{"formula": "single iron atom on free-standing monolayer 1H-MoS2 with O in place of both S atoms of one column", "case": "at the transition state for crossing the sheet", "xc": "r²SCAN+rVV10", "closest Fe–S distance [angstrom]": 2.34, "energy required to deform the sheet [eV]": 6.43}